{"compound": "Ti8Nb", "space_group": "I4/mmm", "system": "(110) surface, 12.3 Å film", "method": "HSE06 hybrid DFT", "work function Φ [eV]": 3.97}
{"compound": "Ge1 Si2 Ti6", "space_group": "P31m", "system": "Mn_Ti (11-fold site), 1 in 18", "method": "HSE06 hybrid DFT", "spin polarisation of the electronic states near the Fermi level [%]": 3.60, "net spin magnetization integrated over the cell [μ_B]": 2.413, "largest on-site spin moment [μ_B]": 4.177}
{"compound": "B5P2AsBiSb", "space_group": "P1", "method": "HSE06 hybrid DFT", "CBM effective mass [m₀]": 0.27}
{"compound": "ordered GeSb2S1.5Te2.5", "space_group": "Cm", "system": "Se_S (site 1 of 3), 1 in 9", "method": "PET-OMAD-S (machine-learned potential)", "remark": "doubtful: it includes the strain energy of another functional's geometry", "ΔE_sub [eV]": 0.04}